KBePO4 (space group Pna21, no. 33) was studied in r2SCAN, where its density ρ equals 2.72 g cm⁻³, its formation energy with respect to competing phases equals -85 meV/atom and its cohesive energy (E_coh) equals 5.47 eV atom⁻¹.